First-principles data

Mg2SeTe [R-3m], (11-20) surface, 8.0 Å film by HSE06 hybrid DFT -> ionization energy 5.47 eV